Task: estimate the DFT-PBE result for the (010) surface of SiGe (space group Pmm2) (5.9 Å film, hydrogen-capped).
Answer: surface energy relative to the bulk and H2 molecules 0.224 J/m²

Q: What does DFT-PBEsol give for a (11-20) slab of GeSn (space group P3m1, #156) (6.5 Å film, hydrogen-capped)?
A: The surface energy relative to the bulk and H2 molecules is 0.326 J/m².

Task: estimate the WC result for a (11-20) slab of wurtzite carborundum (4.6 Å film, hydrogen-capped) (remark: doubtful: it includes the strain energy of another functional's geometry).
Answer: surface energy relative to the bulk and H2 molecules -0.037 J/m²

Q: What does optB88-vdW give for a (111) slab of C (carbon) (space group Fd-3m, #227) (12.3 Å film, hydrogen-capped) (remark: doubtful: it includes the strain energy of another functional's geometry)?
A: The surface energy relative to the bulk and H2 molecules is -0.645 J/m².